crystal & space group & case & functional & remark & result \\
\hline
gaseous TaCl2(OMe) & - & name: dichloro(methoxo)tantalum & ωB97X-D3(BJ) & - & Ta-Cl distance (center to ligand) 2.276 Å; Ta-O distance 1.822 Å; Cl-Ta-Cl angle 123 degrees; Cl-Ta-O angle 119 degrees \\
bare C54-TiSi2(001) & - & surface Si atom (bonded to 2 Si and 4 Ti, and to S of the adsorbate; 0.2 Å above the adsorbate-free surface's top heavy atom) beside reacted SF6 (split into F3S (on Si) and 3 × F (on Ti)), coverage 0.64 per nm² & r2SCAN+rVV10 & the thin slab distorts; the surface is metastable, as it has a lower form; other products may be lower & shortest bond length Si-Si 2.55 Å; longest bond length Si-Si 2.57 Å; shortest bond length Si-Ti 2.65 Å; longest bond length Si-Ti 2.92 Å; bond length Si-S (to the adsorbate) 2.52 Å \\
hafnium silicate (HfSiO4) & I41/amd & hafnium vacancy defect, ground-state configuration in each charge state & HSE & not checked against measurements & lowest principal value of the elastic dipole (positive if it expands the crystal) (charge -2, Fermi level at the valence band top) 4.1 eV; middle principal value of the elastic dipole (positive if it expands the crystal) (charge -2, Fermi level at the valence band top) 16.0 eV; highest principal value of the elastic dipole (positive if it expands the crystal) (charge -2, Fermi level at the valence band top) 17.2 eV \\
amorphous InGaZnO4 (cooled at 3 K/ps) & - & Ga atom (bonded to 5 O; 2.41 Å from the defect) at interstitial H (charge +1; as a hydroxyl; nearest metals Zn at 2.3 Å, Ga at 2.4 Å, Zn at 2.4 Å, In at 2.6 Å and Zn at 2.7 Å) & LAK on r2SCAN geometries & such values missed their lab check; a learned potential made the glass & quadrupole coupling C_Q of ⁷¹Ga 12.2 MHz \\
one Na atom on a free-standing pristine MoS2 monolayer with the trigonal prismatic 1H structure & - & transition state for permeation through the layer & r2SCAN+rVV10 & - & distance from the sheet's mid-plane 0.00 Å; Bader charge of Na 0.78 e; Hirshfeld moment of Na 0.01 μB; net spin moment 1 μB; shortest Na-Mo distance 2.27 Å; shortest Na-S distance 2.37 Å \\
AlH3(N(CH3)3) adsorbed on Ir(111) precovered with 11.6 Al per nm² & - & 1.03 nm² surface supercell & RPBE//rev-vdW-DF2 & the same calculation in rev-vdW-DF2 missed its lab check on clean surfaces; the surface itself rearranges; an adsorbed state may be short-lived; the search may have missed a lower arrangement of the layer & adsorption energy (negative if bound) -0.56 eV \\
amorphous SiO2 with 4.1 OH per nm² & - & reaction O-H* + TiCl4 → O-TiCl3* + HCl at a full inhibitor layer of bis(dimethylamino)dimethylsilane (bound by SiMe2(NMe2)2 + H* → SiC4H12N* + C2H7N; 2.1 per nm²), 1.45 nm² cell & rev-vdW-DF2//r2SCAN+rVV10 & not checked against measurements; one patch of a glass that a learned potential made; the slab has a lower form & transition-state energy (relative to the separated reactants) 0.15 eV; activation barrier (from the adsorbed state) 0.54 eV; reaction energy (from the separated reactants to the adsorbed products) -0.07 eV; reaction energy (from the separated reactants to the separated products) 0.00 eV \\
an extra K atom in amorphous Zn2SiO4 & - & charge +1, Fermi level at mid-gap, mean over cells' lowest sites & r2SCAN+rVV10 on r2SCAN geometries & not checked against measurements; a learned potential made the glass & solution energy (against bulk K) -2.81 eV; solution energy (against a free K atom) -3.73 eV \\
indium gallium oxide (amorphous, 3 In per 1 Ga) & - & In atom (bonded to 5 O; 3.77 Å from the defect) at an O vacancy holding two H (charge +2; as one H on metal and a hydroxyl; the missing O was bonded to 2 In and 2 Ga; nearest metals Ga at 2.0 Å, In at 2.2 Å, Ga at 2.2 Å, In at 2.7 Å and Ga at 3.4 Å) & LAK on r2SCAN geometries & such values missed their lab check, which had only other elements; a learned potential made the glass; the sign means little, as η is near 1 & quadrupole coupling C_Q of ¹¹⁵In 213 MHz \\
MoOCl4(a) + Si(a) → MoOCl3(a) + SiCl(a) on Mo3Si(110) (Si-terminated) & - & - & RPBE//rev-vdW-DF2 & - & activation barrier from the separately adsorbed reactants 0.49 eV \\
substitutional Br impurity at a lattice site 2.1 Å beneath the (0001) surface of Ru & - & - & rev-vdW-DF2 & - & height of Br above the clean surface's top atoms -2.24 Å; displacement of Br from the lattice site 0.19 Å; distance from Br to the nearest Ru 2.55 Å; Bader charge of Br -0.17 e; largest displacement of a host atom 0.08 Å \\
the aqueous oxidation of the Si-Si bond of Si(SiH3)2(OH)-SiH3 (a cluster model of silicon) by H2O2 & - & 3 further explicit waters, etchant at 1 mol/L, multistep oxidation & r2SCAN-D4/SMD//B3LYP-D4 & this method missed its lab check; in ωB97M-V/SMD it lies below a neighboring minimum, so is no barrier from that side & Gibbs energy of the first transition state relative to the separated reactants (Si-O forms and H transfer, 25 °C) 63.3 kJ/mol \\
*BCl3 → *BCl2 + *Cl over Mo(111) & - & - & RPBE//rev-vdW-DF2 & not checked against measurements & reaction energy (each species adsorbed separately) -0.47 eV \\
beta-Ga2O3 & C2/m & C on O's site next to a vacancy of O, charge +2, at a 3-fold site of O and a 4-fold site of O, C1 symmetry, local vibrational mode: the only one & r²SCAN & its lab check passed, but had no case like this; the structure may be metastable in r2SCAN; may lie within the host's longitudinal optical band & harmonic wavenumber 825 cm-1 \\
zinc-blende GeSi & - & interstitial copper atom, ordered structure, +1 charge state, defect concentration 1×10²⁰ cm⁻³, electron-phonon scattering neglected & PBEsol (partly with r2SCAN force constants) + T-matrix and Boltzmann transport & the same calculation in r2SCAN missed its lab check on dopants that give free carriers; the real, disordered material conducts heat much less well & mean phonon-defect scattering rate (0.5 THz) 0.021 ns⁻¹; mean phonon-defect scattering rate (1 THz) 0.86 ns⁻¹; mean phonon-defect scattering rate (1.5 THz) 130 ns⁻¹; mean phonon-defect scattering rate (2 THz) 44 ns⁻¹; mean phonon-defect scattering rate (3 THz) 47 ns⁻¹; mean phonon-defect scattering rate (4 THz) 41 ns⁻¹ \\
amorphous InGaZnO_x (In/Ga/Zn molar ratio 2/1/1) & - & O atom (bonded to 2 In, 1 Ga and 1 Zn; 2.74 Å from the defect) at interstitial H (charge -1; as H on metal; nearest metals In at 1.8 Å, Zn at 1.9 Å, Zn at 1.9 Å, Zn at 2.3 Å and Ga at 3.2 Å) & LAK on r2SCAN geometries & such values missed their lab check; a learned potential made the glass; usually not the lowest form at this charge & quadrupole coupling C_Q of ¹⁷O -2.16 MHz \\